DFT results

| compound | symmetry | functional | electron effective mass [m_0] |
|---|---|---|---|
| trigonal InGa₃Se₃S | P3m1, #156 | r2SCAN+rVV10 | 0.16 |